{"formula": "MFM capacitor at V = 0 (film: Pca21 Hf0.5Zr0.5O2 (001), both electrodes: TiN (111) with N termination)", "case": "8 cation planes thick, ordered alloy, rock-salt TiN strained to fit the film, abrupt single-domain model, polarization counted from cubic fluorite, with 1/2 O added and 1/2 H added for each outermost cation at its top interface, polarized away from the top interface, at the interface that the polarization points toward", "xc": "r2SCAN+rVV10", "remark": "not checked against measurements; an electrode reconstructed; the film reconstructed here", "surface density of contacts between the film's Zr and the electrode's N [per nm²]": 7.6, "length of the shortest contact between zirconium in the film and nitrogen in the electrode [Å]": 2.30, "avg. contact length, film Zr to electrode N [Å]": 2.61, "surface density of contacts between the film's Zr and the electrode's Ti [per nm²]": 11.4, "length of the shortest contact between zirconium in the film and titanium in the electrode [Å]": 3.12, "avg. contact length, film Zr to electrode Ti [Å]": 3.52}